Simulation summary

- Cs₅Rb₂OCl [Cmc2₁, #36]: r2SCAN+rVV10 Drude plasma frequency 2.11 eV, RMS Fermi velocity 4.81 ×10⁵ m/s, bulk resistivity × electron mean free path 55.1 ×10⁻¹⁶ Ω m², smallest intraband plasma frequency 1.22 eV, Drude plasma energy (maximum over directions) 2.92 eV, resistivity–mean free path product along the best axis 29.9 ×10⁻¹⁶ Ω m²